First-principles data

1. a free-standing (011) film of 8 cation layers cut from polar orthorhombic (Pca21) HfO2, polar axis c, with 1 H2O taken up on each face and 1 × (H⁺ taken off on the positive face and H⁺ added on the negative face) per 37 Å² cell: PBEsol on r²SCAN+rVV10 geometries (remark: not checked against measurements) surface formation energy (mean of both faces, relative to the crystal and free H2O at 0 K) 0.80 J m⁻², E − E_ref (ref.: bulk monoclinic P21/c with isolated H2O at 0 K) 291.7 meV per cation, parent-crystal ΔE vs. bulk monoclinic (P21/c) 60.0 meV per cation
2. polar o-phase (Pca21) ZrO2 (111) film with 6 layers of metal ions and vacuum on both sides, polar axis ∥ c, 1×2 cell (92 Å²), OH⁻ adsorption on the (+) face and H⁺ adsorption on the (−) face, 2 each per cell: r²SCAN+rVV10 (remark: not checked against measurements) surface formation energy (mean of both faces, relative to the crystal and free H2O at 0 K) 1.17 J m⁻², E − E_ref (ref.: bulk monoclinic P21/c with isolated H2O at 0 K) 312.2 meV per cation, parent-crystal ΔE vs. bulk monoclinic (P21/c) 34.8 meV per cation, reaction energy ΔE per +/− charge pair deposited on the surfaces of the adsorbate-free slab, with H2O as reactant (negative if downhill) -2.589 eV
3. unsupported 6-cation-layer Hf0.5Zr0.5O2 (010) slab cleaved from the monoclinic P21/c phase, Hf and Zr alternating plane by plane, 1 surface O swapped for 2 F apiece on each side of a cell of area 27 Å²: r²SCAN on r²SCAN+rVV10 geometries (remark: not checked against measurements) surface formation energy (mean of both faces, relative to the crystal and free HF and H2O at 0 K) 0.18 J m⁻², ΔE vs. bulk m-phase (P21/c) and free HF and H2O at 0 K 50.2 meV per cation, reaction energy ΔEr of the pristine film with HF, releasing H2O, per O replaced by 2 F (negative if favourable) -2.127 eV, abs(E_vac(top face) − E_vac(bottom face)) 0.27 eV
4. a free-standing (100) film of 6 cation layers cut from rutile (P42/mnm) SnO2, at -2% biaxial strain, bare: LDA on r²SCAN+rVV10 geometries (remark: not checked against measurements) surface formation energy (mean of both faces, relative to the equally strained crystal) 1.51 J m⁻², energy relative to the bulk rutile (P42/mnm) phase without strain 474.3 meV per cation, energy of the equally strained crystal that it was cut from relative to the bulk rutile (P42/mnm) phase without strain 15.9 meV per cation, abs(E_vac(top face) − E_vac(bottom face)) 0.00 eV
5. titanium monosilicide(101) (space group Pnma), outer planes as cut: TiSi/Ti/Ti/TiSi at depths of 0.0/1.0/1.4/2.4 Å, axes: 6.5 × 3.6 × 5.0 Å: RPBE//rev-vdW-DF2 (remark: not checked against measurements) surface formation energy (at mid-range chemical potentials) 2.52 J m⁻²
6. WSi2, (2 2 -1) surface, C11b structure, unreconstructed, vicinal to (110), lowest-energy edge termination in PBEsol at midway chemical potentials, whose least coordinated atom is Si with 5 neighbours, with 1 more Si atom per period than the crystal and its terraces would have: LDA on rescaled PBEsol geometries (remark: not checked against measurements) surface formation energy (chemical potentials midway between the pure elements' limits) 2.57 J m⁻²